Calculations on Zn at the Cd position (site 2 of 2) in HgCd₂Se₃ [R3] (1/8 substitution) with DD-PBE0+SOC yield a computed widest band gap in the vicinity of the Fermi level of 0.623 eV and a computed energy gap between occupied and unoccupied states of 0.623 eV.

Calculations on Al at the vanadium position (site 1 of 2) in V₂WTaS₈ [Pmm2] (1/4 substitution) with PBEsol+DMFT yield a largest local d moment surviving at long times in the paramagnet of 1.083 Bohr magnetons and a largest instantaneous d-shell magnetic moment of 1.972 Bohr magnetons.